DFT results

r²SCAN+U+rVV10 gives Fe3LiO2Cl6 (P-3m1) a shear modulus μ of 17 GPa and an elastic modulus (E) of 45 GPa.

r2SCAN predicts that Ni3Co2Ac (Pmma) has a shear modulus μ of 49 GPa and an elastic modulus (E) of 129 GPa.

r2SCAN gives AlScCaSiO6 (P21/c) a shear modulus μ of 66 GPa and an elastic modulus (E) of 167 GPa.

Measurements on SiO2 (amorphous, fused quartz) find a shear modulus of 31 GPa (293 K) and a Young's modulus of 73 GPa. r²SCAN+rVV10 gives pure-silica chabazite (SiO2) a shear modulus μ of 13 GPa and an elastic modulus (E) of 37 GPa.